Computed values

Q: What does hybrid DFT (HSE06) give for Cu4InGaAl2S8 in Amm2 (+1% uniaxial strain along [100])?
A: The theoretical electronic band gap is 1.93 eV.

Task: estimate the vdW-DF-cx result for triclinic C12H8Br2CuN4 in P-1 (remark: doubtful: the run may have ended in a false, metastable or unconverged electronic or spin state).
Answer: maximum local spin moment 0.000 μ_B

Q: What does DFT (r2SCAN) give for La3Au2Sn4 in C2/m?
A: The average volume per atom is 28.2 Å^3/atom.

Task: estimate the optPBE-vdW result for cubic Mo2CoNiSi2 in F-43m.
Answer: theoretical electronic band gap 0.00 eV

Task: estimate the PET-OMat-S (machine-learned potential) result for tetragonal NiCo4Ga3 in P4/mmm.
Answer: wavenumber of the lowest-lying optical phonon at the Brillouin zone centre (negative if imaginary) 95.36 cm-1

Task: estimate the hybrid DFT (HSE06) result for trigonal Cu2Se in P-3m1.
Answer: theoretical electronic band gap 0.00 eV
When Cu2Se (phase not stated) is measured, the band gap is 1.2 eV.

Task: estimate the DFT-PBEsol result for tetragonal Mo4Ru5Al in P4/mmm (shear strain of +2.25% between the [100] and [001] directions).
Answer: theoretical electronic band gap 0.00 eV

Task: estimate the DFT-PBEsol result for rhombohedral VCo3Ge3Si in R3.
Answer: electronic DOS in a window of about ±0.2 eV centered on the Fermi energy 0.965 states/eV per atom

Q: What does DFT-PBEsol give for monoclinic SnCu2SeS2 in C2/m?
A: The average volume per atom is 18.9 Å^3/atom.

Q: What does WC give for rhombohedral Co2CrGaO6 in R3?
A: The maximum local spin moment is 2.451 μ_B.

Q: What does HSE03 give for monoclinic Ru3CoCu6Al2 in Cm?
A: The magnetic moment per atom is 0.32 μB/atom.

Task: estimate the DFT-PBEsol result for tetragonal La2Rh4Si4ON in P4/mmm.
Answer: cell parameter a 4.016 Å, c 11.68 Å, ρ 7.331 g/cm3 and average distance from each atom to its closest neighbor 2.112 Å

Q: What does MACE-MPA-0 (machine-learned potential) give for tetragonal MnFe2PdCo2 in P4mm?
A: The isotropic shear modulus μ (Hill approximation) is 69.02 GPa, the modulus of elasticity (Hill average) is 182.8 GPa, the c11 is 238.5 GPa, the c12 is 116.3 GPa, the c13 is 161.1 GPa and the c33 is 210.3 GPa.

Q: What does hybrid DFT (HSE06) give for tetragonal CaCoNiGe2 in I-4m2 (under biaxial strain of -3% in the (001) plane)?
A: The theoretical electronic band gap is 0.00 eV.

Task: estimate the PET-MAD-S 1.6 (machine-learned potential) result for orthorhombic BaSrHfS4 in Cmmm (under biaxial strain of +1% in the (001) plane).
Answer: E_strain 1.756 meV/atom and average in-plane stress (tensile positive) 1.031 GPa

Q: What does DFT (r2SCAN) give for Ti2GaC MAX phase in P6_3/mmc ([0001] axis strained uniaxially by +2.4%)?
A: The electronic DOS in a window of about ±0.2 eV centered on the Fermi energy is 0.322 states/eV per atom, the E_strain is 6.110 meV/atom and the uniaxial stress σ (positive in tension) is 6.080 GPa.

Task: estimate the DFT-PBEsol result for orthorhombic ordered Mg0.75Cd0.25F2 in Cmmm (under biaxial strain of +3% in the (100) plane) (remark: without LO-TO splitting).
Answer: top zone-centre optical mode 488 cm-1

Task: estimate the hybrid DFT (HSE06) result for rhombohedral B2Al5P7 in R3m (pressurized to 4 GPa).
Answer: theoretical electronic band gap 1.68 eV

Q: What does rVV10 give for monoclinic CH3Cl in P2_1/c (remark: doubtful)?
A: The average volume per atom is 12.1 Å^3/atom.

Task: estimate the hybrid DFT (HSE06) result for tetragonal HfAu4 in I4/mmm.
Answer: theoretical electronic band gap 0.00 eV

Q: What does DFT (r2SCAN) give for orthorhombic LaTaN2O in Fmmm ([100] axis strained uniaxially by +1.5%) (remark: doubtful)?
A: The hole conductivity effective mass (directional harmonic mean) is 2.399 m_e.

Q: What does DFT (r2SCAN) give for trigonal Sr6Pt2Au in P-31m (under biaxial strain of -1.2% in the (0001) plane) (remark: doubtful: the k-mesh, or the interpolation on it, may be too coarse)?
A: The electronic DOS in a window of about ±0.2 eV centered on the Fermi energy is 0.491 states/eV per atom.

Q: What does DFT-PBEsol give for cubic Pd7Cd in Fm-3m ((110) in-plane biaxial strain of +2.4%, no out-of-plane cell relaxation)?
A: The electronic DOS in a window of about ±0.2 eV centered on the Fermi energy is 1.509 states/eV per atom, the E_strain is 20.73 meV/atom and the average in-plane stress (tensile positive) is 8.581 GPa.

Task: estimate the PET-OMat-S (machine-learned potential) result for hexagonal Au5Li in P-62m.
Answer: formation energy from the elements -0.24 eV/atom